First-principles data

[hybrid DFT (HSE06)] Al2InGa3Sb6 (space group P31m): calculated minimum vertical band gap = 0.652 eV
[DFT (r2SCAN)] Al2In6N7As (space group #8), Pb dopant on an In site (site 5 of 6), 1-in-12 replacement: near-Fermi-level density of states (DOS, window half-width ≈ 0.4 eV) = 0.109 states/eV per atom
[WC] NbFeBa2O6 (space group #123), neutral Cu at an interstitial site, supercell of 30 atoms (remark: not the ground state): near-Fermi-level density of states (DOS, window half-width ≈ 0.4 eV) = 0.226 states/eV per atom, spin polarization ratio near the Fermi energy = -47.93 %, M_tot per cell = 12.44 μB, maximum local spin moment = 3.590 μB
[DFT (PBEsol)] PtPdSi2 (space group Pmn21): E_form = -0.69 eV atom⁻¹
[DFT (PBEsol)] Ta2O5 (space group #59): calculated bandgap = 2.19 eV [lab value: Ta2O5 (phase not stated): band gap = 4.0 eV (n-type)]
[hybrid DFT (HSE06)] rhombohedral Bi2Se3 (space group #166): calculated bandgap = 0.58 eV [lab value: band gap = 0.27 eV (tetradymite, 298 K)]
[SCAN] ordered GeS0.5Se0.5, two-dimensional crystal: IP = 4.85 eV
[DFT (PBEsol)] LiMnPO4 (space group I-4), (100) surface, 7.2 Å film: average nearest-neighbor distance = 1.653 Å, extent of the slab's atomic coordinates along the surface normal = 6.657 Å, min. internuclear distance = 1.514 Å
[Stillinger-Weber (force field)] ordered Hg0.5Zn0.5Te (space group #156): atomic volume = 30.9 Å3/atom
[DFT (PBE)] BaHfSbBi(11-20) (space group #160), 6.6-Å-thick slab: near-Fermi-level density of states (DOS, window half-width ≈ 0.2 eV) = 0.864 states/eV per atom
[DFT (PBE)] FeNi(100) (space group #12), 8.2-Å-thick slab: near-Fermi-level density of states (DOS, window half-width ≈ 0.2 eV) = 1.087 states/eV per atom, spin polarization ratio near the Fermi energy = -70.42 %, maximum local spin moment = 2.833 μB
[vdW-DF-cx] TiCuSb (space group P63/mmc), Hf substituting for Ti, 1 in 12: near-Fermi-level density of states (DOS, window half-width ≈ 0.4 eV) = 0.940 states/eV per atom